Simulation summary

According to r²SCAN, CuY4Se3 [Cmmm] has a cell volume per atom of 23.9 Å^3/atom.